Measurements on CuBr (F-43m) find a band gap of 2.94 eV (298 K). According to r2SCAN meta-GGA, γ-CuBr (F-43m) has a calculated E_g of 0.89 eV.

According to r2SCAN+rVV10, vanadyl arsenate (VO(AsO4)) (P4/n, no. 85) has a ρ of 4.17 g/cm3, an E_compound − E_competing phases of 7 meV atom⁻¹ and an atomisation energy per atom of 5.08 eV per atom.

At the DFT (PBEsol) level, Re7CN2 (P-6m2, no. 187) (rich: N) shows a surface energy of the most stable facet and termination in the N-rich limit of 1.34 J/m2 and a WF of the most easily formed facet in its most stable termination at the nitrogen-rich chemical potential limit of 6.65 eV.

At the r2SCAN+rVV10 level, Li4Bi3SbSe8 (R-3m, no. 166) shows a V/N of 23.6 Å³ per atom.

According to r2SCAN+rVV10, the Mg3Zn12GeF32(100) surface (C2, no. 5) has a surface energy σ of 0.82 J/m2.

At the r2SCAN meta-GGA level, interstitial H in ThB2O5 (P3121) shows a H binding energy (one added atom) of -3.09 eV, a ΔV on adding one H atom of 3.4 Å^3 and a change in the cell's net magnetic moment due to a single hydrogen interstitial of 1 μB.

According to r2SCAN meta-GGA, RuIn2Sn (P4_2/mnm, no. 136) has a ρ of 8.32 g/cm3, an E_compound − E_competing phases of 83 meV atom⁻¹, an atomisation energy per atom of 3.71 eV per atom and a N(E_F) of 0.42 per eV per atom.

According to r2SCAN meta-GGA, zinc orthoarsenite (Zn3As2O6) (Pbam, no. 55) has a net magnetization of 0.00 μB per atom.